formula	system	functional	remark	out-of-plane electric field in the film (negative if it opposes the polarization) [MV/cm]
ferroelectric o-phase (Pca21) ZrO₂ (001) layer between two grounded Ir (111) contacts	monodomain ferroelectric 8 cation layers thick, fcc Ir strained to be commensurate with it, sharp interfaces, zero of polarization at cubic fluorite	TASK on r2SCAN+rVV10 geometries	not checked against measurements; the electrode is strained by up to 6.2%	-0.2
a shorted capacitor of polar (Pca21) Hf0.5Zr0.5O2 (001) between Ti-ended TiN(111) electrodes	8 cation planes thick, ordered alloy, rock-salt TiN strained to fit the film, abrupt single-domain model, polarization counted from cubic fluorite, with 1/2 O removed for each outermost cation at its top interface, polarized away from the top interface	PBEsol on r2SCAN+rVV10 geometries	not checked against measurements; the film became distorted at an interface	-3.5
polar orthorhombic Hf₀.₅Zr₀.₅O₂(001) thin film (space group Pca2_1) with silicon-terminated CoSi₂(001) top and bottom electrodes shorted together	8 cation planes thick, ordered alloy, fluorite-type CoSi2 strained to fit the film, abrupt single-domain model, polarization counted from cubic fluorite, with 1/2 O removed and 1/2 N added for each outermost cation at its top interface, polarized away from the top interface	RPBE on r2SCAN+rVV10 geometries	not checked against measurements; the electrode is strained by up to 5.1%	0.1
shorted capacitor of polar (Pca21) Hf0.5Zr0.5O2 (001) on Ti-ended TiN(111) and under RuAl(110)	8 cation planes thick, ordered alloy, rock-salt TiN and CsCl-type RuAl strained to fit the film, abrupt single-domain model, polarization counted from cubic fluorite, polarized away from the top interface	TASK on r2SCAN+rVV10 geometries	not checked against measurements; the film became distorted at an interface	-7.5
short-circuited Cu(001)/PbZr₀.₅Ti₀.₅O₃(001)/Cu(001) capacitor with a tetragonal P4mm film	16 cation planes thick, ending in (Zr,Ti)O2 below and PbO above, ordered alloy, fcc Cu strained to fit the film, single domain, polarized away from the top interface	RPBE on r2SCAN+rVV10 geometries	not checked against measurements; an interface reacted; a band edge may be pinned at the Fermi level	-2.0
ferroelectric o-phase (Pca21) ZrO₂ (001) layer between two grounded W (110) contacts	8 cation planes thick, bcc W strained to fit the film, abrupt single-domain model, polarization counted from cubic fluorite, with 1 O removed for each outermost cation at its top interface, polarized away from the top interface	LDA on r2SCAN+rVV10 geometries	not checked against measurements	3.3
short-circuited Pt(001)/PbTiO₃(001)/Pt(001) capacitor with a tetragonal P4mm film	17 cation planes thick, ending in TiO2, fcc Pt strained to fit the film, abrupt single-domain model, with Al in place of all the outermost cations at its top interface, polarized toward the top interface, reached by spontaneous reversal from the opposite polarity	r2SCAN+rVV10	not checked against measurements; carriers spilled into the film in r2SCAN+rVV10, so barriers and fields reflect a pinned band edge, not the interface	-2.4
(001)-oriented ferroelectric BaTiO₃ film (P4mm) sandwiched between short-circuited cobalt-terminated CoAl(001) electrodes	ferroelectric thickness 17 cation layers, TiO₂ terminal planes, CsCl-structure CoAl contacts strained to match the film, ideally abrupt interfaces, one domain	PBEsol in Quantum ESPRESSO on r2SCAN+rVV10 geometries	not checked against measurements; carriers spilled into the film in r2SCAN+rVV10, so barriers and fields reflect a pinned band edge, not the interface	-1.9
MFM capacitor of P4mm-phase PbTiO₃ (001) with its O-terminated IrO₂(110) top and bottom electrodes shorted	11 cation planes thick, ending in TiO2, rutile IrO2 strained to fit the film, abrupt single-domain model	LDA on r2SCAN+rVV10 geometries	not checked against measurements; an electrode reconstructed; a band edge is near the Fermi level in r2SCAN+rVV10, so carriers may spill into the film	-2.0
short-circuited TaC(111)/wz-Al₀.₇₅Y₀.₂₅N(0001)/TaC(111) heterostructure with each electrode terminated by its C plane	t_FE = 8 cation layers, ordered alloy (minority-cation zigzag chains), B1-TaC strained to match the FE, single domain, abrupt electrode/FE interfaces	r2SCAN+rVV10	not checked against measurements; the electrode is strained by up to 6.2%	5.1
polar orthorhombic HfO₂(001) thin film (space group Pca2_1) with nickel-terminated NiSi₂(001) top and bottom electrodes shorted together	thickness = 8 cation planes, misfit strain applied to the fluorite-type NiSi₂ electrodes, abrupt interfaces and a single domain assumed, polarization w.r.t. nonpolar cubic fluorite	RPBE on r2SCAN+rVV10 geometries	not checked against measurements; the electrode is strained by up to 6.7%	2.9
a shorted capacitor of wurtzite Al0.67Sc0.33N (0001) between Ti-ended TiN(111) electrodes	8 cation planes thick, ordered alloy with zigzag chains of the rarer cation, rock-salt TiN strained to fit the film, abrupt single-domain model, with Ta in place of the metal of the electrode's first plane at its top interface, polarized toward the top interface	LDA on r2SCAN+rVV10 geometries	not checked against measurements; the electrode is strained by up to 5.6%	4.6
Pca2_1 ZrO₂(111) ferroelectric capacitor with Cr(111) electrodes under short-circuit boundary conditions	abrupt single-domain model, 6 cation planes across the film, bcc Cr lattice-matched to the film by strain, cubic fluorite as the polarization reference	RPBE on r2SCAN+rVV10 geometries	not checked against measurements; the electrode is strained by up to 6.5%; an electrode reconstructed; sensitive to spin	2.3
a shorted capacitor of wurtzite Al0.67Sc0.33N (0001) on Pt(111) and under Ti(0001)	8 cation planes thick, ordered alloy with zigzag chains of the rarer cation, fcc Pt and hcp Ti strained to fit the film, single domain, polarized toward the top interface	PBEsol on r2SCAN+rVV10 geometries	not checked against measurements; an electrode reconstructed; an interface reacted	-3.5
ferroelectric o-phase (Pca21) HfO₂ (001) layer between two grounded Mo (110) contacts	8 cation planes thick, bcc Mo strained to fit the film, abrupt single-domain model, polarization counted from cubic fluorite, with 1/2 N added for each outermost cation at its top interface, polarized toward the top interface	PBEsol on r2SCAN+rVV10 geometries	not checked against measurements	-0.1
a shorted capacitor of polar (Pca21) ZrO2 (001) between Zr-ended ZrB2(0001) electrodes	8 cation planes thick, AlB2-type ZrB2 strained to fit the film, abrupt single-domain model, polarization counted from cubic fluorite	PBEsol on r2SCAN+rVV10 geometries	not checked against measurements; the film became distorted at an interface	-2.4
(001)-oriented polar orthorhombic ZrO₂ (space group Pca2_1) between short-circuited titanium-terminated TiN(111) electrodes	8 cation planes thick, rock-salt TiN strained to fit the film, abrupt single-domain model, polarization counted from cubic fluorite, with 1/2 H added for each outermost cation at its top interface, polarized toward the top interface	LDA on r2SCAN+rVV10 geometries	not checked against measurements	-1.5
short-circuited TiC(111)/wz-Ga₀.₆₇Sc₀.₃₃N(0001)/TiC(111) heterostructure with each electrode terminated by its Ti plane	8-cation-layer film, minority cations ordered in zigzag chains, rocksalt TiC electrodes strained to the film lattice, monodomain	PBEsol on r2SCAN+rVV10 geometries	not checked against measurements; the electrode is strained by up to 6.3%; an interface reacted; rough, as the potential in the film isn't linear	-2.5
a shorted capacitor of wurtzite Ga0.67Sc0.33N (0001) between Ir-ended IrAl(001) electrodes	8 cation planes thick, ordered alloy with zigzag chains of the rarer cation, CsCl-type IrAl strained to fit the film, abrupt single-domain model	RPBE on r2SCAN+rVV10 geometries	not checked against measurements	-1.0
short-circuited TaN(111)/wz-Al₀.₈₆B₀.₁₄N(0001)/TaN(111) heterostructure with each electrode terminated by its Ta plane	8-cation-layer film, minority cations ordered in zigzag chains, rocksalt TaN electrodes strained to the film lattice, monodomain	PBEsol on r2SCAN+rVV10 geometries	not checked against measurements; an interface reacted	0.5
short-circuited capacitor of orthorhombic Pca2_1 Hf₀.₅Zr₀.₅O₂(001) with HfN(001) electrodes	cation-ordered monodomain film of 8 cation layers, rocksalt HfN electrodes strained to the film lattice, sharp interfaces, P relative to cubic fluorite	TASK on r2SCAN+rVV10 geometries	not checked against measurements; the film became distorted at an interface	-5.9
MFM capacitor of tetragonal (P4mm) KNbO₃ (001) with its TiN(001) top and bottom electrodes shorted	16 cation planes thick, ending in NbO2 below and KO above, rock-salt TiN strained to fit the film, started as one domain, polarized toward the top interface, polarity named as it started	r2SCAN+rVV10	not checked against measurements; the electrode is strained by up to 6.0%; the film split into two opposed domains, so its polarization and field are only means; carriers spilled into the film in r2SCAN+rVV10, so barriers and fields reflect a pinned band edge, not the interface; rough, as the potential in the film isn't linear	-1.0
shorted MIM capacitor with a wurtzite AlN(0001) dielectric and Pt(111) electrodes	8 cation planes thick, fcc Pt strained to fit the film, single domain, with 1/3 F added for each outermost cation at its top interface, polarized away from the top interface	PBEsol on r2SCAN+rVV10 geometries	not checked against measurements; an interface reacted	2.4
ferroelectric o-phase (Pca21) Hf₀.₅Zr₀.₅O₂ (001) layer between two grounded Mo (110) contacts	8 cation planes thick, ordered alloy, bcc Mo strained to fit the film, abrupt single-domain model, polarization counted from cubic fluorite, with Ta in place of all the outermost cations and 1/2 O added for each outermost cation at its top interface, polarized toward the top interface	PBEsol on r2SCAN+rVV10 geometries	not checked against measurements	-1.1